{"formula": "Ca3YAs3", "sg": "P2_13, no. 198", "case": "at T = 600 K", "xc": "r²SCAN", "frequency below which phonons contribute 50% of κL in 100 nm grains [cm-1]": 57, "frequency below which phonons contribute 90% of κL in 100 nm grains [cm-1]": 172}
{"formula": "CsGa3", "sg": "I-4m2, no. 119", "case": "at T = 300 K", "xc": "r²SCAN", "frequency below which phonons contribute 50% of κL in 100 nm grains [cm-1]": 41, "frequency below which phonons contribute 90% of κL in 100 nm grains [cm-1]": 95}